Calculated properties

formula; symmetry; functional; result
Ni₃RuPt; P1̄; DFT (r2SCAN); "plasma energy ħω_p 3.22 eV; Fermi velocity v_F (rms) 2.00 ×10⁵ m/s; ρλ 10.7 ×10⁻¹⁶ Ω m²; plasma frequency along the direction where it is lowest 2.92 eV; ω_p,max 3.54 eV; figure of merit ρλ along the optimal transport axis 9.25 ×10⁻¹⁶ Ω m²"
Mg₄RhAg₂; R3̄m; DFT (r2SCAN); "plasma energy ħω_p 5.56 eV; Fermi velocity v_F (rms) 7.49 ×10⁵ m/s; ρλ 12.4 ×10⁻¹⁶ Ω m²; plasma frequency along the direction where it is lowest 4.83 eV; ω_p,max 5.89 eV; figure of merit ρλ along the optimal transport axis 11.4 ×10⁻¹⁶ Ω m²"
MgCo₂Ge; Fm3̄m; DFT (r2SCAN); "plasma energy ħω_p 4.02 eV; Fermi velocity v_F (rms) 6.02 ×10⁵ m/s; ρλ 18.8 ×10⁻¹⁶ Ω m²"
Y6SbP2S3; C2/m; DFT (r2SCAN); "plasma energy ħω_p 3.79 eV; Fermi velocity v_F (rms) 6.41 ×10⁵ m/s; ρλ 23.1 ×10⁻¹⁶ Ω m²; plasma frequency along the direction where it is lowest 3.11 eV; ω_p,max 4.36 eV; figure of merit ρλ along the optimal transport axis 18.3 ×10⁻¹⁶ Ω m²"
Sr2RhPd3Bi4; P-4m2; r2SCAN+rVV10; "plasma energy ħω_p 4.09 eV; Fermi velocity v_F (rms) 5.37 ×10⁵ m/s; ρλ 17.0 ×10⁻¹⁶ Ω m²; plasma frequency along the direction where it is lowest 1.64 eV; ω_p,max 4.87 eV; figure of merit ρλ along the optimal transport axis 12.0 ×10⁻¹⁶ Ω m²"
Tl₃PaPu₂Se₆; C2/m; r2SCAN+rVV10; "plasma energy ħω_p 0.44 eV; Fermi velocity v_F (rms) 0.54 ×10⁵ m/s; ρλ 150 ×10⁻¹⁶ Ω m²; plasma frequency along the direction where it is lowest 0.22 eV; ω_p,max 0.62 eV; figure of merit ρλ along the optimal transport axis 85.4 ×10⁻¹⁶ Ω m²"
Ba₄InO; Cmcm; r2SCAN+rVV10; "plasma energy ħω_p 1.12 eV; Fermi velocity v_F (rms) 3.09 ×10⁵ m/s; ρλ 132 ×10⁻¹⁶ Ω m²; plasma frequency along the direction where it is lowest 0.57 eV; ω_p,max 1.36 eV; figure of merit ρλ along the optimal transport axis 96.8 ×10⁻¹⁶ Ω m²"
Zr₅Co; Cm; DFT (r2SCAN); "plasma energy ħω_p 2.33 eV; Fermi velocity v_F (rms) 1.95 ×10⁵ m/s; ρλ 19.4 ×10⁻¹⁶ Ω m²; plasma frequency along the direction where it is lowest 1.82 eV; ω_p,max 3.03 eV; figure of merit ρλ along the optimal transport axis 12.1 ×10⁻¹⁶ Ω m²"